Calculated properties

compound, space group, system, theory, remark, result
monoclinic-phase (001) HfO2 on top of a-SiO2, -, Hf atom (bonded to 6 O at 2.02 to 2.39 Å and 1 N at 2.10 Å; bonded to the added N; 1.3 Å into the monoclinic HfO2 from the interface) at an O vacancy with added N (charge -1; 0.3 Å into the monoclinic HfO2 from the interface) in a stack, r2SCAN ΔSCF on HSE06 geometries, atoms' shifts narrowly missed their lab check; one small model of the interface; the frozen core made Hf's shifts 21% too large in test molecules, "E_B(Hf 4f) − mean E_B(Hf 4f, interior of defect-free monoclinic HfO2) -0.58 eV"
amorphous HfO2 on amorphous Al2O3, -, Hf atom (bonded to 5 O at 1.97 to 2.11 Å; 6.0 Å from the defect's centre; 0.8 Å into the amorphous HfO2 from the interface) at interstitial H (charge +1; 1.9 Å into the amorphous Al2O3 from the interface) in a stack, PBEsol ΔSCF on HSE06 geometries, atoms' shifts narrowly missed their lab check; one small model of the interface; the frozen core made Hf's shifts 21% too large in test molecules, "Hf 4f CLS vs. the same atom with the defect absent 0.12 eV; initial-state Hf 4f binding energy shift relative to the same atom in the defect-free structure 0.13 eV; screening part of the defect-induced Hf 4f core-level shift (same atom, with vs. without the defect) -0.01 eV"
amorphous In2O3 with an amorphous HfO2 overlayer, -, Hf atom (bonded to 5 O at 2.00 to 2.13 Å and 1 F at 2.35 Å; bonded to the added F; 3.3 Å into the amorphous HfO2 from the interface) at an O vacancy with added F (charge +1; 2.3 Å into the amorphous HfO2 from the interface) in a stack, HSE06 ΔSCF, atoms' shifts narrowly missed their lab check; one small model of the interface; the frozen core made Hf's shifts 21% too large in test molecules, Hf 4f CLS vs. the same atom with the defect absent 0.35 eV
beta-Si3N4, P63/m, "Hf on Si's site next to a vacancy of N, charge -1, on the N site with 3 Si at 1.73 Å, atom: Hf with 4 N at 2.05 to 2.79 Å and 2 Si at 2.55 to 2.63 Å, part of the defect", HSE06 ΔSCF on r2SCAN geometries, "such values missed their lab check, which had only other elements; the frozen core may make Hf's shifts 10 to 20% too large", Hf 4f BE shift referenced to the hafnium-on-silicon defect with charge 0 -1.37 eV
alpha-Al2O3, "R-3c, No. 167", "gallium-hafnium pair (Ga(Al)–Hf(Al)), charge +1, atom: Hf with 6 O at 1.98 to 2.11 Å, part of the defect", HSE06 ΔSCF on r2SCAN geometries, "such values missed their lab check, which had only other elements; the frozen core may make Hf's shifts 10 to 20% too large", Hf 4f BE shift referenced to the hafnium-on-aluminum defect with charge +1 -0.04 eV
monoclinic HfO2, "P21/c, No. 14", "calcium-fluorine pair (Ca(Hf)–F(O)), charge -1, on the O site with 3 Hf at 2.04 to 2.14 Å, atom: Hf with 6 O at 2.03 to 2.22 Å and 1 F at 2.09 Å, 2.1 Å from the defect", PBEsol ΔSCF on r2SCAN geometries, "such values missed their lab check, which had only other elements; the frozen core may make Hf's shifts 10 to 20% too large", Hf 4f core-level shift (CLS) referenced to the ideal bulk crystal 0.10 eV
HfO2/SiO2 on Si0.5Ge0.5(001) strained to Si, -, Hf atom (bonded to 7 O at 1.96 to 2.40 Å; 0.3 Å into the amorphous SiO2 from the SiO2/HfO2 interface nearest the channel's lower face) in a stack, HSE06 ΔSCF, atoms' shifts narrowly missed their lab check; one small model of the interface; the alloy is an ordered stand-in; a final state kept from drawing electrons into an empty level; the frozen core made Hf's shifts 21% too large in test molecules; includes this model's interface dipole, ΔE_B(Hf 4f) referenced to the average line position inside the a-HfO2 layer 0.05 eV
TaN(001)/amorphous HfO2/TaN(001) with an excess of 4.8 O atoms nm⁻², -, Hf atom (bonded to 6 O at 1.97 to 2.37 Å and 1 N at 2.19 Å; 2.2 Å from the defect's centre; 2.7 Å into the amorphous HfO2 from the electrode's outer plane) at an O vacancy (2.0 Å into the amorphous HfO2 from the electrode's outer plane) in a stack, LAK ΔSCF on r2SCAN geometries, "atoms' shifts narrowly missed their lab check; one small model of the interface; the stack has a lower, rebuilt form; includes a wider rearrangement of the stack; atoms move off their sites; without the defect, a final state screened by an electron from the metal, up to 1 eV under the poorly screened one; a final state screened by an electron from the metal, up to 1 eV under the poorly screened one; the frozen core made Hf's shifts 21% too large in test molecules", Hf 4f CLS vs. the same atom with the defect absent -0.39 eV
2H-AlN, -, "hafnium-magnesium pair (Hf(Al)–Mg(Al)), charge 0, atom: Hf with 5 N at 1.98 to 2.92 Å, part of the defect", HSE06 ΔSCF on r2SCAN geometries, "such values missed their lab check, which had only other elements; the frozen core may make Hf's shifts 10 to 20% too large", Hf 4f BE shift referenced to the hafnium-on-aluminum defect with charge +1 -0.66 eV
HfO2/nitrided SiO2 on Si(001), -, Hf atom (bonded to 7 O at 2.01 to 2.71 Å and 1 N at 2.25 Å; at the SiO2/HfO2 interface nearest the channel's upper face) in a stack, HSE06 ΔSCF, atoms' shifts narrowly missed their lab check; one small model of the interface; a final state kept from drawing electrons into an empty level; the frozen core made Hf's shifts 21% too large in test molecules, ΔE_B(Hf 4f) referenced to the average line position inside the a-HfO2 layer 0.53 eV
interface model of orthorhombic Hf0.5Zr0.5O2(100) on a-SiO2, -, Hf atom (bonded to 8 O at 2.04 to 2.66 Å; 4.7 Å from the defect's centre; 0.7 Å into the orthorhombic Hf0.5Zr0.5O2 from the interface) at an O vacancy with added H (charge +3; 1.4 Å into the amorphous SiO2 from the interface) in a stack, r2SCAN ΔSCF on HSE06 geometries, atoms' shifts narrowly missed their lab check; one small model of the interface; the alloy is an ordered stand-in; includes a wider rearrangement of the stack; atoms move off their sites; the passivant doesn't stay bonded at the defect; the frozen core made Hf's shifts 21% too large in test molecules, hafnium 4f binding-energy shift relative to the mean line inside defect-free orthorhombic Hf0.5Zr0.5O2 1.34 eV